First-principles data

Within GGA-PBEsol, the point defect V_Ge⁰ (next to 1 Ge) in Ba5Ge3 (space group #130) (cell size N_atoms = 32) is found to have a mean outward displacement of first-shell atoms from the defect site of -0.075 Å and a max. displacement of host atoms of 0.273 Å.
Within GGA-PBEsol, the point defect V_Te⁰ in HgTe (space group #154) (24-atom simulation cell, +2.25% equibiaxial strain parallel to (0001)) is found to have a mean outward displacement of first-shell atoms from the defect site of -0.837 Å and a max. displacement of host atoms of 0.866 Å.
The point defect Nb_V⁰ in NbVO5 (space group #8) (cell size N_atoms = 28) was studied in r²SCAN, where its mean outward displacement of first-shell atoms from the defect site equals 0.100 Å and its max. displacement of host atoms equals 0.175 Å.
The point defect V_Cd⁰ (next to 3 S and 1 Te) in Cd3SSeTe (space group #156) (cell size N_atoms = 36) was studied in r²SCAN, where its mean outward displacement of first-shell atoms from the defect site equals -0.036 Å and its max. displacement of host atoms equals 0.376 Å.